With r2SCAN+rVV10, we obtain for C₈H₁₁Br₃Ti (space group P1̄) an EFG tensor eigenvalue Vzz for Ti of -1.14 ×10²¹ V/m², a (Vxx − Vyy)/Vzz at the Ti site of 0.51, a Ti quadrupolar coupling magnitude of 6.79 MHz and a maximum titanium nuclear quadrupole resonance (NQR) frequency of 1.41 MHz. With DFT (r2SCAN), we obtain for Mo3Fe2N (space group P4132) an EFG tensor eigenvalue Vzz for N of -0.04 ×10²¹ V/m². With r2SCAN+U, we obtain for Mo₅GdO₈ (space group P2₁/c) an EFG tensor eigenvalue Vzz for Gd of -15.0 ×10²¹ V/m², a (Vxx − Vyy)/Vzz at the Gd site of 0.68, a Gd quadrupolar coupling magnitude of 462 MHz and a maximum gadolinium nuclear quadrupole resonance (NQR) frequency of 248 MHz. Calculations on HfPdCu2 (space group Pmmn) with DFT (r2SCAN) yield an EFG tensor eigenvalue Vzz for Hf of -8.32 ×10²¹ V/m², a (Vxx − Vyy)/Vzz at the Hf site of 0.41, a Hf quadrupolar coupling magnitude of 678 MHz, a maximum hafnium nuclear quadrupole resonance (NQR) frequency of 143 MHz, an EFG tensor eigenvalue Vzz for Pd of 11.0 ×10²¹ V/m² and a (Vxx − Vyy)/Vzz at the Pd site of 0.69.